Calculated properties

## zirconium nitride in Fm-3m, He at a vacancy trap on the N sublattice
PBEsol on rescaled r2SCAN geometries results
remark: not checked against measurements
base-10 logarithm of the number of vacancies per host atom needed to bind half of the helium atoms at 100 °C: -13.8
base-10 logarithm of the number of vacancies per host atom needed to bind half of the helium atoms at 400 °C: -8.2
base-10 logarithm of the number of vacancies per host atom needed to bind half of the helium atoms at 800 °C: -5.6